compound & space group & system & functional & remark & Q_int (equilibrium, Ta-rich, from the most stable site) [eV] & Q_int (equilibrium, N-rich, from the most stable site) [eV] \\
\hline
TaN (tantalum nitride) & #187 & Ga impurity, rich limits from the elemental reference phases or the onset of spontaneous vacancy formation, neglecting secondary compound phases & PBEsol on r²SCAN geometries & not checked against measurements & 8.87 & 11.54 \\